Simulation summary

Calculations on K$_3$S$_8$SnY$_3$ [R-3m] with r2SCAN with spin–orbit coupling yield a valence-band spin splitting Δ$_v$ of 0.00 meV, a valence-band spin-splitting constant of 0.00 eV Å, a magnitude of the conduction-band spin splitting of 0.00 meV and a conduction-band spin-splitting constant α of 0.00 eV Å. Calculations on CsI$_3$Li$_2$ [P-4m2] with r2SCAN+rVV10 yield a mean atomic volume of 36.9 Å³ per atom. With r2SCAN+U, we obtain for Fe$_2$O$_7$Sc$_2$ [Fd-3m] a logarithmic derivative of the magnetic moment with respect to volume of 0.26 and a K of 206 GPa. Calculations on H$_8$Mn$_5$O$_{12}$S [P-1] with r2SCAN+U yield a number of electrons in occupied 2p states per O atom of 5.1 and a centroid of the occupied O 2p PDOS (E$_{VBM}$ = 0) of -4.75 eV. Calculations on AuCu$_{15}$Zn$_4$ [P4/mmm] with r²SCAN yield an imaginary part of the dielectric constant due to interband transitions at 3 eV of 6.5 and an imaginary part of the dielectric constant due to interband transitions at 5 eV of 6.1. Calculations on BiCSc$_4$Si [Cmcm] with r²SCAN yield a mean atomic volume of 20.3 Å³ per atom. With r²SCAN, we obtain for B$_2$Co$_5$SiTi$_2$ [P4/mbm] a formation enthalpy of -0.55 eV atom⁻¹. With r²SCAN, we obtain for BaCoP$_2$Rh [I-4m2] a net magnetization of 0.00 μB per atom.